{"formula": "uncovered (110) face of molybdenum", "case": "surface Mo atom (bonded to H and 10 Mo; level with the adsorbate-free surface's top heavy atom; one of 2 alike) beside reacted Mo(C6H6)2 (split into C12H11Mo (on Mo) and H (on Mo)), coverage 0.89 per nm²", "xc": "RPBE ΔSCF on r2SCAN+rVV10 geometries", "remark": "its lab check passed, but had no case like this; other products may be lower", "BE(Mo 3d5/2) relative to the Fermi edge with single-line experimental calibration [eV]": 227.70, "Mo 3d5/2 core-level shift with respect to the substrate line [eV]": -0.19}